Compound  Space group  System  Theory  Remark  Result
CaLaBi$_{6}$  #123  Si substitutional on Bi (next to 8 Bi and 4 Ca), 1 in 24  HSE  doubtful: it includes the strain energy of another functional's geometry  substitution energy E$_{sub}$ 1.29 eV
PdGaO$_{2}$  #166  (11$\bar{2}$0) surface, 5.9 Å film  vdW-DF3-opt2  -  ionization potential (IP) 5.30 eV
CoPdSi$_{4}$  #166  -  r²SCAN  -  N(E) within ~0.4 eV of E$_{F}$ 0.189 states/eV per atom
MnS$_{2}$  #186  2D form, 1 layer  rev-vdW-DF2  -  enthalpy of formation -0.62 eV/atom
Pt8PdCu2  C2/m  -  EAM (force field)  -  frequency of the lowest Γ-point optical mode (negative values denote imaginary frequencies) 75.53 cm^-1
LaSc$_{3}$Lu$_{4}$S$_{12}$  #6  -  GGA-PBEsol  -  electron band mass 1.43 mₑ
ScVAu4  P4/mmm  Zn substituting for Au (next to 5 Au, 4 Sc and 1 V), 1 in 16  r²SCAN  -  substitution energy E$_{sub}$ 0.53 eV
Mn$_{2}$FePd$_{3}$Ni$_{6}$  #38  neutral missing Ni atom (next to 2 Fe, 2 Mn, 4 Ni and 4 Pd), 24-atom cell, from the pure elements  r²SCAN  -  E$_{f}$ 1.71 eV
LaAg5  F-43m  neutral Ag vacancy (6-fold site), 24-atom cell  r²SCAN+SOC  -  N(E) within ~0.4 eV of E$_{F}$ 0.484 states/eV per atom
ScAlTa$_{2}$O$_{8}$  #65  (010) surface, 10.1 Å film  HSE  -  average nearest-neighbor distance ⟨d$_{NN}$⟩ 1.931 angstrom; geometric slab thickness excluding atomic radii 9.227 angstrom; minimum atomic pair distance r$_{min}$ 1.848 angstrom
U$_{3}$Fe$_{2}$PtGa$_{3}$  #143  Cu substitutional on Fe (next to 6 Ga and 3 U), 1 in 6  MACE-MPA-0 (machine-learned potential)  -  substitution energy E$_{sub}$ -0.11 eV
In$_{5}$GaAs$_{3}$Sb$_{3}$  #8  neutral As on the In site (site 2 of 5), 36-atom cell  GGA-PBEsol  -  average nearest-neighbor outward relaxation at the defect site -0.032 angstrom; maximum host-atom displacement Δr$_{max}$ 0.075 angstrom
Ga$_{4}$As$_{3}$Bi  #5  Ge substitutional on As (site 1 of 2), 1 in 18  GGA-PBEsol  doubtful  substitution energy E$_{sub}$ 0.60 eV
Y$_{3}$RhNi  #11  (010) surface, 3.9 Å film  r²SCAN  -  average nearest-neighbor distance ⟨d$_{NN}$⟩ 2.559 angstrom; geometric slab thickness excluding atomic radii 2.730 angstrom; minimum atomic pair distance r$_{min}$ 2.240 angstrom
VOF  #92  (001) surface, 9.1 Å film  r²SCAN  -  electron affinity 3.65 eV
Pd$_{2}$AsSe  #14  (001) surface, 8.5 Å film  HSE  -  work function φ 5.10 eV
Cd$_{4}$HgSTe$_{4}$  #160  (11$\bar{2}$0) surface, 6.8 Å film  DFT-LDA  -  electron affinity 4.16 eV
Ta5MoN6  P31m  P substituting for N (next to 5 Ta), 1 in 18  r²SCAN  -  N(E) within ~0.4 eV of E$_{F}$ 0.292 states/eV per atom
Au$_{3}$Ag$_{2}$  #83  neutral Ag on the Au site (next to 8 Ag and 4 Au), 30-atom cell  rSCAN  -  N(E) within ~0.4 eV of E$_{F}$ 0.249 states/eV per atom
Ca$_{4}$Zn$_{3}$Sn  #166  -  GGA-PBEsol  -  enthalpy of formation -0.35 eV/atom
CaCuSb  P63/mmc  (11-20) surface, 8.8 Å film  r²SCAN  -  calculated E$_{gap}$ 1.02 eV
Y$_{2}$Nb$_{3}$C$_{4}$  #12  -  HSE  -  calculated E$_{gap}$ 0.00 eV
Cd$_{7}$SnS$_{2}$Se$_{6}$  #8  neutral missing Cd atom (site 6 of 7), 32-atom cell, from the pure elements  r²SCAN  -  E$_{f}$ 1.50 eV
AlInV$_{2}$O$_{8}$  #12  -  MACE-MPA-0 (machine-learned potential)  -  bulk elastic modulus 88 GPa
In$_{2}$PAs  #31  (100) surface, 4.2 Å film  HISS  -  calculated E$_{g}$ (direct) 2.647 eV
Ni$_{5}$AlAs  #123  -  r²SCAN  -  mean atomic volume 11.8 A^3/atom
NpPd$_{2}$Ge$_{2}$  #139  (100) surface, 6.2 Å film  DFT-LDA  -  N(E) within ~0.2 eV of E$_{F}$ 2.396 states/eV per atom; degree of spin polarisation around E$_{F}$ 74.85 %
Zr3TiO8  Immm  -  GGA-PBEsol  -  theoretical density 5.129 g/cm³; average nearest-neighbor distance ⟨d$_{NN}$⟩ 2.016 angstrom; a 6.345 angstrom; unit-cell edge length b 6.771 angstrom; c 6.776 angstrom; mean nearest-neighbour (NN) distance of zirconium for a coordination number of 6 2.092 angstrom
InGaP2  R3m  neutral In-on-Ga antisite (site 2 of 4), 48-atom cell  r²SCAN  -  average nearest-neighbor outward relaxation at the defect site 0.141 angstrom; maximum host-atom displacement Δr$_{max}$ 0.155 angstrom
Ir$_{3}$Co$_{4}$  #166  (11$\bar{2}$0) surface, 3.9 Å film  r²SCAN  -  net magnetic moment μ 1.17 μB/atom
Sc5SeS4  R-3m  Cl substituting for Se, 1 in 4  BEEF-vdW  doubtful: it includes the strain energy of another functional's geometry  substitution energy E$_{sub}$ 0.47 eV
Mg$_{4}$NiO$_{5}$  #12  (100) surface, 12.8 Å film  HSE  -  electron affinity 3.62 eV